r2SCAN gives tetragonal MnCu₂Ba₂O₂Te₂ (No. 139) a net magnetic moment μ of 0.0 μB/atom.